•N=Si2 center near the Si₃N₄ interface with polar GaN surfaces, 2.7 Å into the amorphous Si3N4 from interface 1, the Ga face, (0001), of GaN against Si3N4, total charge 0, reaction: N-H + H′2 → N-H′ + HH′ by HISS + transition-state theory with a kT/h prefactor (remark: one path at one site in one model; more than one step, with one saddle converged; only one step of a longer route, starting from an intermediate; not checked against measurements) => base-10 logarithm of the zero-point-corrected forward rate in s⁻¹ at 125 °C -4.5, base-10 logarithm of the zero-point-corrected forward rate in s⁻¹ at 400 °C 2.8, log10 of the reverse-reaction rate per second with zero-point vibrational energy correction, 125 °C -4.5, log10 of the reverse-reaction rate per second with zero-point vibrational energy correction, 400 °C 2.9
three-coordinated Si defect (2 × Si, 1 × O neighbors) near the interface of Si(001) with SiO₂, 1.2 Å into the Si from interface 1, total charge 0, reaction: Si-F + H2O → Si-OH + HF by r2SCAN + transition-state theory with a kT/h prefactor (remark: one path at one site in one model; not checked against measurements) => base-10 logarithm of the zero-point-corrected forward rate in s⁻¹ at 125 °C -5.1, base-10 logarithm of the zero-point-corrected forward rate in s⁻¹ at 400 °C 2.5, log10 of the reverse-reaction rate per second with zero-point vibrational energy correction, 125 °C 0.3, log10 of the reverse-reaction rate per second with zero-point vibrational energy correction, 400 °C 5.7
near-interface N-Al3 dangling bond for Al₂O₃ on Al₀.₂₅Ga₀.₇₅N(0001), 1.1 Å into the Al0.25Ga0.75N from interface 2, the N face, (000-1), of Al0.25Ga0.75N against Al2O3, total charge 0, reaction: N-H → bare N + H on a nearby anion by HSE06 + transition-state theory with a kT/h prefactor (remark: one path at one site in one model; not checked against measurements) => base-10 logarithm of the zero-point-corrected forward rate in s⁻¹ at 125 °C -5.4, base-10 logarithm of the zero-point-corrected forward rate in s⁻¹ at 400 °C 2.3, log10 of the reverse-reaction rate per second with zero-point vibrational energy correction, 125 °C 9.8, log10 of the reverse-reaction rate per second with zero-point vibrational energy correction, 400 °C 11.3
N3≡Ga• dangling bond near the Al₂SiO₅/GaN(0001) interface, 0.9 Å into the GaN from interface 1, the Ga face, (0001), of GaN against Al2SiO5, total charge 0, reaction: among the atoms of Ga• + H2, a step that breaks H-H and forms Ga-H by RPBE + transition-state theory with a kT/h prefactor (remark: one path at one site in one model; a more direct path may be much lower; not checked against measurements) => base-10 logarithm of the zero-point-corrected forward rate in s⁻¹ at 125 °C 6.5, base-10 logarithm of the zero-point-corrected forward rate in s⁻¹ at 400 °C 9.3
N vacancy close to the SiO₂/GaN interface for the two polar orientations of GaN, 0.7 Å into the GaN from interface 2, the N face, (000-1), of GaN against SiO2, total charge +2, reaction: H in the N vacancy → the vacancy + H on a nearby anion by HISS + transition-state theory with a kT/h prefactor (remark: one path at one site in one model; may include a change elsewhere in the stack; not checked against measurements) => base-10 logarithm of the zero-point-corrected forward rate in s⁻¹ at 125 °C -6.8, base-10 logarithm of the zero-point-corrected forward rate in s⁻¹ at 400 °C 1.5, log10 of the reverse-reaction rate per second with zero-point vibrational energy correction, 125 °C -11.8, log10 of the reverse-reaction rate per second with zero-point vibrational energy correction, 400 °C -1.4
intact Al–O bond near the amorphous Al₂O₃/amorphous Si₃N₄ interface, 1.1 Å into the amorphous Al2O3 from interface 1, total charge 0, reaction: Al-O + H2 → Al-H + H-O by r2SCAN+rVV10 + transition-state theory with a kT/h prefactor (remark: one path at one site in one model; not checked against measurements) => base-10 logarithm of the zero-point-corrected forward rate in s⁻¹ at 125 °C -7.3, base-10 logarithm of the zero-point-corrected forward rate in s⁻¹ at 400 °C 1.2, log10 of the reverse-reaction rate per second with zero-point vibrational energy correction, 125 °C 7.8, log10 of the reverse-reaction rate per second with zero-point vibrational energy correction, 400 °C 10.1
undercoordinated C atom with three Si neighbours near the interface of 4H-SiC/SiO₂ on the polar faces of the 4H-SiC, 0.8 Å into the 4H-SiC from interface 2, the C face, (000-1), of 4H-SiC against SiO2, total charge 0, reaction: C• + H2S → C-SH + H by LC-ωPBE + transition-state theory with a kT/h prefactor (remark: one path at one site in one model; the bonds that change differ from those named; not checked against measurements) => base-10 logarithm of the zero-point-corrected forward rate in s⁻¹ at 125 °C -13.1, base-10 logarithm of the zero-point-corrected forward rate in s⁻¹ at 400 °C -2.2